Simulation summary

crystal	space group	measured	functional	remark	formation energy from the elements [eV per atom]
ordered AlAs$_{0.75}$Sb$_{0.25}$	P-4m2, No. 115	-	r²SCAN+SOC	-	-0.52
AlNiP	P-6m2, No. 187	-	RPA@r²SCAN	doubtful: it includes the strain energy of another functional's geometry	-0.26
RbErTe2	R-3m	-	MACE-MPA-0 (machine-learned potential)	-	-1.40
ZrV$_3$	Fm-3m, No. 225	-	hybrid DFT (HSE06)	-	0.26
Zr$_4$GaSnN$_2$	P-6m2, No. 187	-	DFT (r2SCAN)	-	-1.25
EuP2O4I	P4/mmm	-	MACE-MPA-0 (machine-learned potential)	-	-1.40
Cd$_2$SCl$_2$	P-3m1, No. 164	-	HSE06+D3(BJ)	-	-1.06
CaGeN	P4/nmm	-	DFT (PBEsol)	-	-0.76
LaHf2Zn3In6	C2/m	-	SOGGA	-	-0.25
Cu$_2$CdSiO$_4$	C2/m, No. 12	-	BEEF-vdW	-	-1.33
ordered In$_{0.5}$Al$_{0.25}$Ga$_{0.25}$S	I-42m, No. 121	-	hybrid DFT (HSE06)	-	-0.81
Hf2TiO6	C2/m	-	MS0	-	-3.53
cubic LaH$_2$	-	formation enthalpy = -201.3 kJ/mol (cubic, 298 K)	LAK	-	-0.78
Nb2Mo2SSe7	P3m1	-	hybrid DFT (HSE06)	doubtful: it includes the strain energy of another functional's geometry	-0.85
ordered Cs$_3$AuI$_{1.5}$Br$_{0.5}$	C2, No. 5	-	DFT (PBEsol)	-	-1.20
ScAsTe	P4/nmm, No. 129	-	MACE-MPA-0 (machine-learned potential)	-	-0.98
Ta$_3$TiV$_2$C$_6$	P4mm, No. 99	-	DFT (r2SCAN)	-	-0.72
ordered RbTa$_{0.75}$Nb$_{0.25}$O$_3$	Im-3m, No. 229	-	SevenNet-0 (machine-learned potential)	-	-2.54
Ti$_3$SnC	Pm-3m, No. 221	-	optB88-vdW	doubtful: it includes the strain energy of another functional's geometry	-0.63
AgCuGa$_2$S$_2$Te$_2$	C2, No. 5	-	DFT (PBEsol)	-	-0.35
Na$_2$ThAs$_2$	P-3m1, No. 164	-	hybrid DFT (HSE06)	-	-1.00
Hf2Ti2SSe7	P3m1	-	optB86b-vdW	-	-1.29
BaZn$_2$AlSn	I4mm, No. 107	-	r²SCAN+SOC	-	-0.37
BeHg3Te4	P-4m2	-	PBEsol+D3(BJ)	-	-0.07